Simulation summary

| Crystal | Space group | Case | Theory | Remark | Result |
|---|---|---|---|---|---|
| lithium tantalate | #161 | LiNbO3 prototype, isotropic in-plane tensile strain in (0001), out-of-plane dimension relaxed | DFT (r2SCAN) | the structure may change to another form before the highest stress; past the first instability in r2SCAN | strain normal to the plane (at 23% biaxial strain) -7.6 %; strain normal to the plane (at 23.5% biaxial strain) -8.0 %; strain normal to the plane (at 24% biaxial strain) -8.7 % |
| Ag3Sn | #59 | D0a, b < c < a, (001)[010] shear, other stress components relaxed | DFT (r2SCAN) | - | strain normal to the plane (at 13.1% shear strain) -1.0 %; strain normal to the plane (at 14% shear strain) -1.5 % |
| indium nitride | #186 | B4 structure, fully relaxed (pure) shear in the (0001)[1-100] system | DFT (r2SCAN) | - | strain normal to the plane (at 1.4% shear strain) 0.0 %; strain normal to the plane (at 3.5% shear strain) 0.0 %; strain normal to the plane (at 7% shear strain) 0.2 %; strain normal to the plane (at 10.5% shear strain) 0.3 %; strain normal to the plane (at 14% shear strain) 0.5 %; strain normal to the plane (at 17.5% shear strain) 0.7 % |
| Si2N2O | Cmc21 | sinoite structure, axes c < b < a, in shear on (001) along [010], other stresses relaxed | DFT (r2SCAN) | - | strain normal to the plane (at 1.4% shear strain) 0.0 %; strain normal to the plane (at 3.5% shear strain) 0.1 %; strain normal to the plane (at 7% shear strain) 0.3 %; strain normal to the plane (at 10.5% shear strain) 0.6 %; strain normal to the plane (at 14% shear strain) 1.0 %; strain normal to the plane (at 17.5% shear strain) 1.4 % |